According to r2SCAN meta-GGA, L12 VIr3 has a magnetization M of 0.00 Bohr magnetons per atom.
According to r2SCAN meta-GGA, TbIr2P in Pnma (remark: 4f moments left out) has a magnetization M of 0.00 Bohr magnetons per atom.
At the HSE06+D3 level, Y2Te2S in R-3m shows a magnetization M of 0.00 Bohr magnetons per atom.
At the r2SCAN meta-GGA level, KAg3GaTa3O12 in P21/m shows a magnetization M of 0.10 Bohr magnetons per atom.
At the HSE06 hybrid DFT level, Cu2SiSe3 in Cc shows a magnetization M of 0.00 Bohr magnetons per atom.
At the HSEsol level, Zn2Te3O8 in C2/c shows a magnetization M of 0.00 Bohr magnetons per atom.
According to r2SCAN meta-GGA, TaO in P-62m has a magnetization M of 0.00 Bohr magnetons per atom.
At the rev-vdW-DF2 level, Al2Te5 in C2/m shows a magnetization M of 0.00 Bohr magnetons per atom.
According to r2SCAN meta-GGA, Hf6NTe2 in P21 (remark: the magnetic order is undecided) has a magnetization M of 0.05 Bohr magnetons per atom.
At the r²SCAN+rVV10 level, Ga3Al5Sb8 in P-4 shows a magnetization M of 0.00 Bohr magnetons per atom.
At the HSE06+D3 level, Cu3AsS4 in Pmn21 shows a magnetization M of 0.00 Bohr magnetons per atom.
According to r2SCAN meta-GGA, RbLiNb2O4 in P-3m1 has a magnetization M of 0.00 Bohr magnetons per atom.
According to r2SCAN meta-GGA, Cu2Au3 in P4132 has a magnetization M of 0.00 Bohr magnetons per atom.
At the r2SCAN meta-GGA level, KSc9Zr4O2 in P-6m2 (remark: the magnetic order is undecided) shows a magnetization M of 0.34 Bohr magnetons per atom.
According to r2SCAN meta-GGA, Ba4PbO6 in R-3c has a magnetization M of 0.00 Bohr magnetons per atom.
According to r²SCAN+rVV10, TlInSe2 in P63/mmc has a magnetization M of 0.00 Bohr magnetons per atom.
According to r2SCAN meta-GGA, TaGeAs in P4/nmm has a magnetization M of 0.00 Bohr magnetons per atom.
According to r2SCAN meta-GGA, Ca3CdTa4O14 in R-3m has a magnetization M of 0.00 Bohr magnetons per atom.
According to r2SCAN meta-GGA, ScNiCu in I4mm has a magnetization M of 0.00 Bohr magnetons per atom.
At the r²SCAN+rVV10 level, LiInO2 in Fd-3m shows a magnetization M of 0.00 Bohr magnetons per atom.
At the r²SCAN+rVV10 level, EuBi6Ge5Te15 in P31m (remark: the magnetic order is undecided) shows a magnetization M of 0.26 Bohr magnetons per atom.
According to r²SCAN+U, La3MgAlO7 in P63 has a magnetization M of 0.00 Bohr magnetons per atom.
According to r2SCAN meta-GGA, LuO(OH) in P21/m has a magnetization M of 0.00 Bohr magnetons per atom.
According to r²SCAN+rVV10, CdZnIn4Se4S4 in P-4 has a magnetization M of 0.00 Bohr magnetons per atom.